[r²SCAN+rVV10] In4GeS8 in F-43m: volumetric mass density = 4.48 g/cm^3, energy above the convex hull of competing phases = 114 meV/atom, cohesive energy = 3.59 eV/atom, total density of states (TDOS) at E_F = 0.12 per eV per atom
[DFT (r2SCAN)] PtIrHfScSb2 in R3m: volumetric mass density = 11.22 g/cm^3, energy above the convex hull of competing phases = 13 meV/atom, cohesive energy = 5.88 eV/atom
[DFT-PBEsol] half-Heusler NiZrGe in F-43m: volumetric mass density = 7.50 g/cm^3, energy above the convex hull of competing phases = 19 meV/atom
[DFT (r2SCAN)] PdFe3N in Pm-3m: volumetric mass density = 8.41 g/cm^3, energy above the convex hull of competing phases = -31 meV/atom, cohesive energy = 4.73 eV/atom, total density of states (TDOS) at E_F = 0.66 per eV per atom
[DFT (r2SCAN)] Ta2CaS4 in Pnnm: volumetric mass density = 6.42 g/cm^3, cohesive energy = 5.83 eV/atom
[DFT (r2SCAN)] In2ZnIr in P4_2/mnm: volumetric mass density = 9.65 g/cm^3, energy above the convex hull of competing phases = -34 meV/atom, cohesive energy = 3.68 eV/atom
[DFT (r2SCAN)] SiO2 in C2/m: volumetric mass density = 2.86 g/cm^3, energy above the convex hull of competing phases = 21 meV/atom, cohesive energy = 6.45 eV/atom [expt.: SiO2 (hexagonal quartz-like): density 2.65 g/cm³; SiO2 (α-quartz, P3221): cohesive energy 1859 kJ/mol (298 K, enthalpy of atomisation from thermochemical data)]
[DFT (r2SCAN)] Ag2PdLi2 in R-3m: volumetric mass density = 7.25 g/cm^3, energy above the convex hull of competing phases = 29 meV/atom, cohesive energy = 2.82 eV/atom, total density of states (TDOS) at E_F = 0.26 per eV per atom